- PbTe [P63/mmc, no. 194], optimized from the NiAs prototype: r2SCAN length of lattice vector a 4.545 Å, lattice parameter c 7.929 Å, density ρ 7.840 g/cc, average distance from each atom to its closest neighbor 3.288 Å, shortest distance between lead and a neighbouring atom 3.288 Å [expt.: PbTe (altaite, Fm-3m): density = 8.15 g/cm³ (298 K)]
- HfTa2Pt2S10 [C2/m], at 4.5 GPa: r2SCAN+D3(BJ) length of lattice vector a 12.39 Å, unit cell dimension b 3.437 Å, lattice parameter c 12.97 Å, density ρ 7.552 g/cc, average distance from each atom to its closest neighbor 2.394 Å, shortest Ta nearest-neighbour distance 2.391 Å
- MnFePt2Ni4 [Pmm2, no. 25], under biaxial strain of +1.6% in the (001) plane: PBEsol length of lattice vector a 3.681 Å, unit cell dimension b 3.726 Å, lattice parameter c 7.133 Å, density ρ 12.49 g/cc, average distance from each atom to its closest neighbor 2.521 Å, shortest Ni nearest-neighbour distance 2.485 Å
- Ca2Co2CuO5 [Amm2, no. 38]: r2SCAN length of lattice vector a 3.204 Å, unit cell dimension b 3.824 Å, lattice parameter c 19.22 Å, density ρ 4.817 g/cc, average distance from each atom to its closest neighbor 2.014 Å, shortest Cu nearest-neighbour distance 1.912 Å